Calculated properties

| crystal | case | theory | remark | TS energy relative to separated reactants [eV] | activation barrier from the adsorbed state [eV] |
|---|---|---|---|---|---|
| amorphous SiO2 with 4.1 OH per nm² | reaction O-[C4H12NSi]* + MoCp2H2 → O-MoH(C5H5)2* + [C4H12NSi]H (MoCp2H2 = bis(cyclopentadienyl)dihydridomolybdenum) at a full inhibitor layer of bis(dimethylamino)dimethylsilane (bound by SiMe2(NMe2)2 + H* → SiC4H12N* + C2H7N; 2.1 per nm²), 1.45 nm² cell | r2SCAN+rVV10 | not checked against measurements; from a constrained structure, not a true saddle; one patch of a glass that a learned potential made; the slab has a lower form | 3.16 | 3.95 |